Simulation summary

## Sn2S3Se (space group Pm), 2D sheet, 4 layers
DFT-HSE06 results
ionization potential: 6.86 eV

## Ti3Co2PdGe3 (space group Amm2)
SevenNet-0 (machine-learned potential) results
bulk modulus: 148 GPa

## Ge2Si5 (space group Imm2), neutral Cu interstitial, 28-atom cell
DFT-HSE06 results
calculated gap between filled and empty levels: 0.000 eV

## NiTeSe (space group P3m1), (11-20) surface, 5.6 Å film
MACE-MPA-0 (machine-learned potential) results
surface energy: 0.53 J/m²

## W2MoSi6, film, in (001) orientation,, about 10 Å thick ({100} on the underlying tetragonal axes), with Ta for the outermost W
DFT-r2SCAN results
work function: 4.95 eV

## TiTaAlC (space group P-3m1)
DFT-PBE results
density of states within about 0.4 eV of the Fermi level: 0.327 states/eV per atom

## LiIn (space group Pm-3m), (110) surface, 9.4 Å film
DFT-r2SCAN results
remark: doubtful
density of states within about 0.2 eV of the Fermi level: 0.252 states/eV per atom

## FeB-type LaSi (space group Pnma), (001) surface, 5.9 Å film
SevenNet-l3i5 (machine-learned potential) results
surface energy: 0.75 J/m²